formula; system; theory; remark; result
RuO(OH)* → RuO2* + H* on the Al-terminated RuAl(100) surface; -; harmonic transition-state theory on optB88-vdW//rev-vdW-DF2; the same calculation in rev-vdW-DF2 missed its lab check on barriers; "200 °C forward rate constant, log10(k/s⁻¹) 2.9; 300 °C forward rate constant, log10(k/s⁻¹) 4.6; 400 °C forward rate constant, log10(k/s⁻¹) 5.8; log10(k_rev/s⁻¹) at 300 °C, per site at unit coverages 3.5"
oxygen vacancy near the GeO2/Ge(001) interface; 1.5 Å into a-GeO2 from interface 1, 2 Ge neighbors, E_F = E_VBM(Ge), O2 molecule reference; r²SCAN; "one site in one model; not checked against measurements"; formation energy, charge state 0 2.91 eV
MoO(OH)Br2* → MoO2Br2* + H* on Mo(321); -; RPBE//rev-vdW-DF2; this method puts whole depositions too far uphill; energy of reaction with all species adsorbed separately -1.01 eV
amorphous In-Ga-Zn oxide (In:Ga:Zn = 4:2:3); "O atom (neighbours Ga at 1.82 Å (which has 4 O), Zn at 2.04 Å (3 O), In at 2.10 Å (5 O); 2.38 Å from the defect) at an O vacancy (charge +2; the missing O was bonded to 2 In, 1 Ga and 1 Zn; nearest metals Zn at 1.8 Å, Ga at 2.5 Å, In at 2.6 Å, In at 2.7 Å and Zn at 3.5 Å), 1 eV broadening, energy scale calibrated to ZnO's measured peak"; r2SCAN with half a core hole; "such values missed their lab check; a learned potential made the glass; the structure isn't a minimum in HSE06"; "O K-edge absorption onset at a cross section of 0.25 Mb 531.71 eV; O K-edge XAS centroid (528–548 eV) 538.61 eV; O K-edge NEXAFS peak position (1st of 4) 533.3 eV; energy of the 2nd of 4 maxima in the oxygen K-edge X-ray absorption spectrum 535.2 eV; O K-edge photoabsorption peak location (no. 3 of 4) 537.3 eV; E_peak (O K-edge XAS, peak 4 of 4) 540.5 eV"
pristine NiSi(010) in the Pnma setting with b as the smallest lattice parameter; "O atom (bonded to C, and to Si of the surface; O-C 1.26 Å, O-surface Si 1.81 Å) of intact adsorbed Mo(CO)6, adsorbed at a surface density of 0.89 × 10¹⁴ per cm²"; r2SCAN ΔSCF on r2SCAN+rVV10 geometries; "not checked against measurements; the thin slab distorts; the surface is metastable, as it has a lower form; at best metastable, as a reacted form is lower; a bond of the surface opens"; "core-level shift (CLS) of O 1s, after addition of the surface's pre-adsorption work function, with respect to O bound to C in the free hexacarbonylmolybdenum(0) molecule -2.58 eV; initial-state part of the O 1s shift (relative to O bonded to C in gaseous hexacarbonylmolybdenum, after adding the adsorbate-free surface's work function) -0.17 eV; final-state (screening) part of the O 1s shift (relative to O bonded to C in gaseous hexacarbonylmolybdenum, after adding the adsorbate-free surface's work function) -2.41 eV"
the reaction SiHN(CH3)2* → SiN(CH3)2* + H* on Si-terminated ZrSi2(021) (axes c < a < b); -; rev-vdW-DF2; -; "Si–H distance in the transition state, breaking bond 2.05 Å; ν_imag of the transition state (magnitude, slab frozen) 692 1/cm; transition-state net Bader charge of the adsorbate -0.40 e; ΔZPE‡ (forward) -0.09 eV"
surface decomposition of SiCl2I* to SiClI* + Cl* on the Si termination of TiSi2(111) in the C54 phase; -; rev-vdW-DF2; this method missed its lab check; E_a from the adsorbed reactant 0.25 eV
aqueous [Ce(HSO4)(H2O)7]²⁺; "square antiprismatic, doublet, ligand bound by 1 sulfuryl O, protonated at sulfuryl O; ligand, in any protonation state: sulfate"; ωB97M-V/SMD//B3LYP-D4 with no outer waters; -; "energy of the highest occupied molecular orbital -9.427 eV; LUMO energy level (E_LUMO, potentially a diffuse state) 0.207 eV; ΔE_solv (continuum model) -1155.1 kJ mol⁻¹; magnitude of the dipole moment with the center of mass as origin 28.27 D"
unsupported 4-cation-layer slab model of the (0001) surface of α-Ga2O3 (corundum, R-3c); pristine surface, indexed using lattice parameters 5.0, 5.0 and 13.4 Å; one-shot HSE06 on r2SCAN+rVV10 orbitals and geometries; "not checked against measurements; the k-mesh can miss a band edge"; electron affinity from the bulk CBM, averaged over both surfaces 3.29 eV
O vacancy occupied by a single H atom in amorphous In-Ga-Zn-O (In:Ga:Zn = 1:2:1); charge state -1, H bonded to two In atoms (1.88 and 2.05 Å), closest O 2.62 Å away from H; r²SCAN; "a learned potential made the glass; this method's wavenumbers just missed their lab check"; "frequency of the highest harmonic H mode 1281 1/cm; Bader atomic charge of H -0.48 e"
the reaction Ti(CH3CH(CH2)CH3)CpCl2* + H* → TiCpCl2* + CH3CH(CH3)CH3* on Al-terminated γ-TiAl(110); -; optB88-vdW//rev-vdW-DF2; this method puts whole depositions too far uphill; energy of reaction with all species adsorbed separately -0.86 eV
gaseous Co(CO)(NO)(SMe2); name: carbonyl(dimethyl sulfide)(nitrosyl)cobalt; r2SCAN-D4//ωB97X-D3(BJ); not checked against measurements; "IP_vert 6.96 eV; ionization energy (adiabatic) 6.93 eV; EA_adiab 0.79 eV"